DFT results

Q: What does LC-ωPBE-D3(BJ)/SMD//B3LYP-D4 give for the reaction in water with reactants H₃PO₄ and Si(SiH₃)(OSiH₃)₃ and products Si(SiH₃)(OSiH₃)₂(OP(O)(OH)₂) and SiH₃(OH) (1 mol dm⁻³ in pure water, undissociated forms, no explicit solvent) (remark: checked against only a few measurements)?
A: The Gibbs free energy of reaction at 25 °C is 12.0 kJ mol⁻¹.